Simulation summary

An In atom (bonded to 4 O at 2.03 to 2.11 Å) in am-InGaZnO4 (defect-free, quenched sample 4) was studied in r²SCAN (remark: such values missed their lab check, which had only other elements; a learned potential made the glass), where its quadrupole coupling constant C_Q of ¹¹⁵In equals 221 MHz and its electric field gradient asymmetry parameter equals 0.34.